Calculated properties

Within DFT-r2SCAN, an O atom (bonded to 2 In and 1 Zn; 3.96 Å from the defect) at interstitial H (charge -1; as H on metal; nearest metals Ga at 1.5 Å, Ga at 2.5 Å, Zn at 2.8 Å, Ga at 3.3 Å and Ga at 3.4 Å) in amorphous InGaZnO4 of low density (5.53 g/cm³) (remark: such values missed their lab check; a learned potential made the glass; usually not the lowest form at this charge; includes a lasting rearrangement of the glass) is found to have a ¹⁷O NMR quadrupolar coupling parameter C_Q of 5.11 MHz and a η_Q of 0.29.